Computed values

When trirutile-type Li2MoF6 in P42/mnm is calculated with r²SCAN, the E_f is -2.94 eV per atom.
When MgInON in Pca21 is calculated with HSE06, the E_f is -1.22 eV per atom.
We ran r²SCAN on manganese diantimonide in I4/mcm, tetragonal and found that its E_f is 0.00 eV per atom.
When Zr2Ta2C3 in C2/m, monoclinic is calculated with r²SCAN, the E_f is -0.87 eV per atom.
When La2In in P63/mmc, hexagonal is calculated with PBEsol, the E_f is -0.37 eV per atom.
When CuMgV2O7 in Cc, monoclinic is calculated with r²SCAN+U, the E_f is -2.24 eV per atom.
When Mg2NiNb2O8 in C2/c is calculated with r²SCAN+U, the E_f is -2.78 eV per atom.
We ran r²SCAN on Sc2GeTe4 in C2/m and found that its E_f is -1.00 eV per atom.
We ran r²SCAN on Y2Ag3 in I4/mmm, tetragonal and found that its E_f is -0.31 eV per atom.
When Ga2GeS in I-42d, tetragonal is calculated with r²SCAN+rVV10, the E_f is -0.37 eV per atom.
We ran r²SCAN+D4 on Cd3I2 in C2/m, monoclinic and found that its E_f is -0.33 eV per atom.
We ran r²SCAN on Hf3BN2 in Immm, orthorhombic and found that its E_f is -1.59 eV per atom.